Relaxed structures from a DFT study of the gas-phase ligand exchange Al(C2H5)2(CH3) + Al(CH3)3 → Al(C2H5)(CH3)2 + Al(C2H5)(CH3)2

They can include metastable forms and fragments. Learned potentials proposed many of the starting structures.

The products' complex (2 Al, 8 C and 22 H atoms, singlet), relaxed in ωB97X-D3(BJ):
32
pbc="F F F"
Al 0.542 0.984 0.785
C -0.889 -1.968 -0.831
H -0.642 -2.632 -1.681
H -0.274 -2.332 0.011
C -2.378 -2.118 -0.482
H -2.64 -1.542 0.422
H -2.67 -3.164 -0.287
H -3.03 -1.752 -1.295
C 0.347 -0.287 2.27
H -0.518 -0.949 2.087
H 0.084 0.292 3.176
C 1.594 -1.139 2.554
H 2.488 -0.514 2.729
H 1.831 -1.803 1.705
H 1.48 -1.786 3.441
C 1.292 2.775 0.997
H 0.699 3.383 1.702
H 1.332 3.327 0.043
H 2.321 2.74 1.396
Al -0.34 -0.146 -1.319
C -1.357 1.279 -0.112
H -1.647 1.469 0.938
H -1.347 2.25 -0.63
H -2.237 0.721 -0.485
C 1.695 0.12 -0.78
H 1.805 -0.82 -1.353
H 2.399 -0.049 0.057
H 2.113 0.93 -1.396
C -0.488 0.573 -3.13
H 0.107 -0.015 -3.85
H -0.141 1.618 -3.194
H -1.532 0.553 -3.49

The reactants' complex (2 Al, 8 C and 22 H atoms, singlet), relaxed in ωB97X-D3(BJ):
32
pbc="F F F"
Al -0.61 0.301 0.63
C -0.071 0.738 2.463
H -0.545 1.702 2.728
H -0.538 0.002 3.145
C 1.438 0.813 2.738
H 1.935 1.557 2.093
H 1.669 1.089 3.781
H 1.938 -0.151 2.546
C -2.493 0.133 0.094
H -3.079 0.845 0.707
H -2.62 0.479 -0.948
C -3.089 -1.276 0.241
H -4.166 -1.314 0.006
H -2.591 -1.995 -0.432
H -2.974 -1.666 1.268
C 0.443 -1.485 0.168
H -0.418 -1.933 0.697
H 1.313 -1.57 0.833
H 0.589 -2.207 -0.657
Al 0.937 -0.099 -1.365
C -0.124 -0.524 -2.953
H -0.002 0.231 -3.749
H 0.173 -1.494 -3.39
H -1.202 -0.587 -2.728
C 0.316 1.778 -0.583
H -0.595 2.339 -0.301
H 0.432 2.073 -1.643
H 1.157 2.221 -0.029
C 2.888 -0.013 -1.342
H 3.342 -0.973 -1.64
H 3.276 0.235 -0.339
H 3.272 0.751 -2.04

An intermediate (2 Al, 8 C and 22 H atoms, singlet), relaxed in ωB97X-D3(BJ):
32
pbc="F F F"
Al -0.413 0.856 0.528
C -1.76 0.079 1.732
H -1.406 -0.892 2.125
H -1.835 0.738 2.618
C -3.154 -0.101 1.112
H -3.9 -0.478 1.832
H -3.131 -0.815 0.271
H -3.551 0.85 0.713
C 1.452 -0.129 0.888
H 1.092 0.075 1.918
H 1.751 -1.189 1.021
C 2.704 0.723 0.617
H 3.168 0.462 -0.344
H 3.467 0.588 1.4
H 2.459 1.794 0.577
C -0.069 2.78 0.486
H -1.02 3.331 0.371
H 0.588 3.092 -0.342
H 0.39 3.139 1.424
Al 0.594 -1.021 -0.861
C -0.294 -2.691 -0.355
H -0.767 -3.169 -1.231
H 0.418 -3.426 0.059
H -1.085 -2.545 0.4
C 1.944 -0.968 -2.273
H 1.554 -1.454 -3.185
H 2.245 0.055 -2.553
H 2.861 -1.516 -1.992
C -0.875 0.379 -1.491
H -0.377 1.098 -2.158
H -1.842 0.829 -1.197
H -1.207 -0.475 -2.11
